Calculated properties

Compound & Case & Theory & Remark & Result \\
\hline
dissociation of adsorbed cyclo[C(CH3)(SiCl3)CHCHCHCH] into adsorbed MeCp and adsorbed SiCl3 on Si-terminated HfSi(210), with axes b < c < a & - & RPBE//rev-vdW-DF2 & the reactant is unbound in this method, so this means little & activation barrier from the adsorbed reactant 1.14 eV \\
the reaction AlH(CH3O)* → Al(CH3O)* + H* on Al-terminated D023-ZrAl3(110) & - & r2SCAN+rVV10//rev-vdW-DF2 & the same calculation in rev-vdW-DF2 missed its lab check & activation barrier from the adsorbed reactant 0.69 eV \\
ligand-release step Mo((CH3)3CN)2(N(CH3)2)2_ads → Mo((CH3)3CN)2(N(CH3)2)_ads + N(CH3)2_ads on Zn-precovered Mo(110) (14.3 Zn per nm²) & A = 1.75 nm² & rev-vdW-DF2 & this method missed its lab check on clean surfaces' barriers; DFT didn't follow the whole path & activation barrier from the adsorbed reactant 0.73 eV; energy of the transition state relative to the gas-phase reactant -0.46 eV \\
reaction SiI* → I* + Si* on Si-terminated Mo5Si3(110) & - & RPBE//rev-vdW-DF2 & an earlier saddle may be higher & activation barrier from the adsorbed reactant 0.34 eV \\
CHCH(CH)O(ads) → CHCHO(ads) + CH(ads) on Ir(100) & - & r2SCAN+rVV10//rev-vdW-DF2 & the same calculation in rev-vdW-DF2 missed its lab check & activation barrier from the adsorbed reactant 0.55 eV \\
surface reaction Al(C2H5)2Cl* → Al(C2H5)Cl* + C2H5* on θ-phase CuAl2(101) (Al/Cu termination) & - & rev-vdW-DF2 & this method missed its lab check; the saddle is mainly another motion than the bond's breaking & activation barrier from the adsorbed reactant 0.42 eV; energy of the transition state relative to the gas-phase reactant -1.03 eV \\
dissociation of Al(Me-amd)Cl* into Al(Me-amd)* and Cl* on Al/Ru-terminated RuAl(110) & Me-amd: N,N'-dimethylacetamidinate & optB88-vdW//rev-vdW-DF2 & the same calculation in rev-vdW-DF2 missed its lab check & activation barrier from the adsorbed reactant 0.20 eV \\
reaction NiCp2* → Ni(Cp)* + (Cp)* on Ni/Si-terminated NiSi(111) precovered with 2.6 N(CH3)2 per nm² & A = 1.54 nm² & RPBE//rev-vdW-DF2 & only an estimate, as no saddle converged; the reactant is unbound in this method, so this means little & activation barrier from the adsorbed reactant 1.55 eV \\
the reaction Ni(CH3NC(CH3)NCH2)* → Ni* + CH3NC(CH3)NCH2* on Al-terminated NiAl(100) & - & RPBE//rev-vdW-DF2 & the saddle has no imaginary mode on a rigid slab; an earlier saddle may be higher & activation barrier from the adsorbed reactant 0.96 eV \\
reaction Al(acac)* → Al* + acac* on Al-terminated Ni2Al3(10-11) & acac: acetylacetonate & rev-vdW-DF2 & this method missed its lab check & activation barrier from the adsorbed reactant 0.83 eV \\
the reaction Si3H8* → SiH3SiH2SiH2* + H* on Si-terminated TaSi2(10-12) precovered with 7.9 CH3O per nm² & 1.53 nm² cell & rev-vdW-DF2 & this method missed its lab check on clean surfaces' barriers; the surface itself rearranges; the layer rearranges into a lower form than its reference; an adsorbed state may be short-lived; it may split as it lands; the layer has a lower arrangement that the search missed; counts from the reactant's rearranged layer; the top may be too high, as its layer is in a higher form than the reactant's; the search may have missed a lower arrangement of the layer; may include a further rebuilding of the surface; getting through the layer probably has a higher barrier & activation barrier from the adsorbed reactant 1.16 eV \\
the reaction SiBr3Cl* → SiBr2Cl* + Br* on Si-terminated hexagonal MoSi2(10-11) & - & r2SCAN+rVV10//rev-vdW-DF2 & the same calculation in rev-vdW-DF2 missed its lab check; the surface itself rearranges & activation barrier from the adsorbed reactant 0.70 eV; energy of the transition state relative to the gas-phase reactant 0.16 eV \\
the reaction H2* → 2 H* on Rh(211) precovered with 7.5 O per nm² & 1.07 nm² cell & rev-vdW-DF2 & this method missed its lab check on clean surfaces' barriers & activation barrier from the adsorbed reactant 0.03 eV; reverse activation barrier from the separately adsorbed products 0.35 eV; energy of the transition state less that on the clean surface, both relative to the gas 0.26 eV \\
H transfer from adsorbed NH3 to the Si/Ti-terminated C54-TiSi2(131) surface (unit cell with a < b < c) to give NH2* and H* & - & optB88-vdW//rev-vdW-DF2 & the same calculation in rev-vdW-DF2 missed its lab check & activation barrier from the adsorbed reactant 1.05 eV; energy of the transition state relative to the gas-phase reactant -0.42 eV \\
reaction TaBr* → Ta* + Br* on Al-terminated Al3Ta(110) precovered with 6.5 Al per nm² & A = 1.4 nm² & RPBE//rev-vdW-DF2 & the barrier may be too high, as the path starts above the reactants' lowest state; the surface itself rearranges & activation barrier from the adsorbed reactant 1.07 eV; energy of the transition state less that on the clean surface, both relative to the gas -0.27 eV \\
Si3H8* → SiH3SiHSiH3* + H* on the Si-terminated Mo3Si(110) surface with 3.7 N(CH3)2/nm² preadsorbed & A = 1.35 nm² & RPBE//rev-vdW-DF2 & the layer rearranges into a higher form than its reference, and a lower one may exist; an adsorbate has partly split; the search may have missed a lower arrangement of the layer & activation barrier from the adsorbed reactant 0.14 eV; reverse activation barrier from the separately adsorbed products 0.56 eV \\
reaction Co(cyclo[C(CHCH3)CHCHCHCH])* → Co* + cyclo[C(CHCH3)CHCHCHCH]* on Co/Si-terminated CoSi2(110) & - & r2SCAN+rVV10//rev-vdW-DF2 & the same calculation in rev-vdW-DF2 missed its lab check; the surface itself rearranges & activation barrier from the adsorbed reactant 0.72 eV \\
reaction Ru(C2H5)Cp(CO)2* → RuCp(CO)2* + C2H5* on Ru(0001) precovered with 7.5 CO per nm² & A = 1.59 nm² & r2SCAN+rVV10//rev-vdW-DF2 & the same calculation in rev-vdW-DF2 missed its lab check on clean surfaces' barriers & activation barrier from the adsorbed reactant 0.44 eV; energy of the transition state relative to the gas-phase reactant -2.49 eV; energy of the transition state less that on the clean surface, both relative to the gas 0.42 eV \\